DFT results

| formula | case | theory | remark | result |
|---|---|---|---|---|
| wet-chemical oxidation of the Ge-H bond in Ge(GeH₃)₂F-H (cluster model for Ge) with an aqueous H₂O₂ solution | 3 extra explicit H2O, [etchant] = 1 M, one-step oxidation, not the lowest path found | LC-ωPBE-D3(BJ)/SMD//B3LYP-D4 | this method missed its lab check; ωB97M-V's barriers for Ge and SiGe are far above those from measured etch rates | ΔG‡(25 °C, largest rise from reactants or any earlier minimum) 171.2 kJ/mol |
| aqueous-phase reaction of Si(OH)₃-OH with F⁻ that breaks the Si–O bond | plus 4 explicit H2O, etchant conc. 1 M, proceeding associatively | r2SCAN-D4/SMD//B3LYP-D4 | this method missed its lab check | ΔG‡(25 °C, largest rise from reactants or any earlier minimum) 60.9 kJ/mol; log10 k (Eyring, per bond, k in s⁻¹, 25 °C, 1 M etchant) 2.1 |